r2SCAN gives a manganese dopant on a zinc site in sphalerite zinc(II) selenide a distance from the Mn atom to its nearest neighbour, Se (charge 0) of 2.52 Å and a displacement of the Mn atom from the lattice site (charge 0) of 0.02 Å.